Task: estimate the ωB97M-V//r²SCAN+rVV10 result for H2S adsorbed on bare monoclinic HfO2(001) (coverage 0.95 per nm², intact) (remark: not checked against measurements; the surface is metastable, as it has a lower form; at best metastable, as a reacted form is lower in r2SCAN+rVV10).
Answer: adsorption energy (negative if bound) -1.00 eV